Simulation summary

formula; symmetry; case; theory; ratio of maximum to minimum directional lattice thermal conductivity at 300 K from the Boltzmann transport equation with r2SCAN+U; mean relative phonon linewidth at 300 K (BTE, r2SCAN+U) [%]; off-diagonal share of the phonon thermal conductivity at 300 K in an r2SCAN+U BTE calculation [%]
Mn2F5; No. 2; temperature: 300; Boltzmann equation in r²SCAN+U; 2.67; 7.6; 37